## MgLa2Zn in Fm-3m
r2SCAN+D3(BJ)-ATM results
formation energy from the elements: -0.18 eV/atom

## Sc6InS4 in P21/m, neutral Sc interstitial, 44-atom cell, from the pure elements
LDA results
remark: doubtful: it includes the strain energy of another functional's geometry
defect formation energy: 2.39 eV

## hexagonal AlNiEr in P-62m, no. 189
HSE03 results
magnetic moment: 1.05 μB per atom
measured: saturation moment per atom = 2.47 μB (Fe2P type, extrapolated from fields up to 20 kOe)

## triclinic Ga₆N₂PAs₃ in P1, no. 1
SOGGA results
electronic density of states near the Fermi level (within about 0.4 eV): 0.074 states/eV per atom

## HfZrSe2Te2 in P-3m1
MS-B86bl results
electronic density of states near the Fermi level (within about 0.4 eV): 0.193 states/eV per atom

## triclinic NbCuO₃ in P-1, no. 2
r2SCAN+D3(BJ)-ATM results
directional harmonic mean hole mass ⟨1/mh*⟩⁻¹: 2.572 m_e

## tetragonal Zn₅Cu₄Ag(110) surface in P4/mmm, no. 123, 4.0 Å thick film
r2SCAN results
workfunction: 4.44 eV

## orthorhombic TlK₂Br₃(010) surface in Immm, no. 71, 9.8 Å thick film
HSE06 results
surface energy: 0.10 J m-2

## BeGaSiN3 in Cc
SevenNet-l3i5 (machine-learned potential) results
compression modulus: 206 GPa

## orthorhombic ZrCdTlF₇ in Cmcm, no. 63, neutral V_F center (site 4 of 4), pure-element reservoirs, 40-atom supercell
r2SCAN results
remark: doubtful: a label or description may not fit the structure that was computed
defect formation energy: 5.64 eV

## hexagonal MoW₄N₅ in P-6m2, no. 187, Bi_W center (site 1 of 2), 1/16 substitution
r2SCAN results
⟨d⟩ from the doped site to its 6 NNs: 3.036 angstrom
relative variation of the volume per atom: 13.84 %

## hexagonal GaCu₃Ca₂ in P6₃/mmc, no. 194, neutral Ca_Ga center, 36-site supercell
r2SCAN results
electronic density of states near the Fermi level (within about 0.4 eV): 0.475 states/eV per atom

## tetragonal AlGa₃Ca(100) surface in I4mm, no. 107, 13.0 Å thick film
r2SCAN results
surface energy: 0.74 J m-2

## rhombohedral MoCu₂Br₆ in R-3, no. 148
r2SCAN+rVV10 results
magnetic moment: 0.22 μB per atom

## trigonal Zn₄Sc₃Si₂ in P31m, no. 157, Ge_Si center, 1/6 substitution
PBEsol results
electronic density of states near the Fermi level (within about 0.4 eV): 0.369 states/eV per atom

## rhombohedral La₄Sr₃O₉ in R3, no. 146
HSE06 results
volume: 18.5 Å³ per atom